DFT results

Compound  Space group  System  Functional  Remark  Result
Fe3GeV2  No. 194  Vac_Fe×, 36-atom supercell  r²SCAN  doubtful  mean density of states in a window of roughly ±0.4 eV centred on E_F 0.799 states/eV per atom; spin polarization near E_F 16.99 %; net spin magnetisation per cell 29.84 Bohr magnetons; maximum local spin moment 2.613 Bohr magnetons
A15 Mo3Sn  Pm-3n  Pb substituting for Sn, 1 in 8  r²SCAN  -  mean density of states in a window of roughly ±0.4 eV centred on E_F 0.560 states/eV per atom